Computed values

The Ca_Ga-Li_i associate in β-Ga2O3 in No. 12 (charge +1, spin 1/2, on the Ga site with 6 O at a mean 2.00 Å, about C1 symmetry, nucleus: Ca with 6 O at 2.14 to 2.31 Å, part of the defect, 2.31 Å from the atom with the most spin) was studied in PBEsol on HSE06 geometries (remark: the isotropic part lacks core polarization), where its isotropic ⁴³Ca hyperfine coupling a equals 2.19 MHz and its axial ⁴³Ca hyperfine coupling b (A∥ = a + 2b) equals -0.23 MHz.
Within r2SCAN on HSE06 geometries, the Ca_Al-Vac_Al associate in α-Al2O3 (charge -3, spin 1/2, about C1 symmetry, nucleus: Ca with 6 O at 2.07 to 2.35 Å, part of the defect, 2.07 Å from the atom with the most spin) (remark: the isotropic part lacks core polarization) is found to have an isotropic ⁴³Ca hyperfine coupling a of -15.9 MHz and an axial ⁴³Ca hyperfine coupling b (A∥ = a + 2b) of -4.16 MHz.